The (10-10) surface of Ti3Ir2NiGa3 in P-62m (12.3 Å film) was studied in HSE06, where its electron work function equals 4.20 eV.
A (010)-oriented surface of IrB in Pnma, No. 62 (3.8 Å thick layer) was studied in HSEsol (remark: doubtful), where its electron work function equals 5.29 eV.
Within rev-vdW-DF2, Nb_Ti in a sheet of TiSn₂S₆ (1 of 4 replaced) is found to have an electron work function of 6.33 eV.
A (010)-oriented surface of TiSi2-type RuAl₂ (10.0 Å thick layer) was studied in GGA-PBEsol, where its electron work function equals 4.82 eV.
Within r²SCAN, a (100)-oriented surface of BaAuIn₃ in I4mm, No. 107 (4.7 Å thick layer) is found to have an electron work function of 3.57 eV.
As_Se (next to 1 Nb and 2 Zr) in a sheet of Zr₂NbSe₆ (1 of 18 replaced) was studied in HSEsol, where its electron work function equals 5.23 eV.
A (010)-oriented surface of Zr₂Ti₃Si₄ in P2₁/c, No. 14 (6.8 Å thick layer) was studied in GGA-PBEsol, where its electron work function equals 3.31 eV.
Within GGA-PBEsol, a (110)-oriented surface of Sc₂NiAl in P4/mmm, No. 123 (11.3 Å thick layer) is found to have an electron work function of 3.80 eV.
A sheet of AlGeTe3 was studied in N12, where its electron work function equals 4.82 eV.
Within r²SCAN, the (001) surface of VW in Imma (17.4 Å film) is found to have an electron work function of 4.91 eV.
Within GGA-PBEsol, the (10-10) surface of Y2IrGa3 in P63/mmc (4.7 Å film) is found to have an electron work function of 3.03 eV.
A (101̄0) thin film of AuGa (thickness of about 10 Å, with substitution of the outermost Ga by Pb) was studied in LDA, where its electron work function equals 4.05 eV.